Calculated properties

Within r2SCAN, Sc$_{2}$N in P6$_{3}$mc is found to have a mean Bader charge (Sc) of 1.20 e and a mean Bader charge (N) of -2.07 e. Fe$_{3}$W in Fm-3m was studied in r2SCAN, where its nearest neighbours (Fe–Fe) equals 2.54 Å and its nearest neighbours (W–Fe) equals 2.54 Å.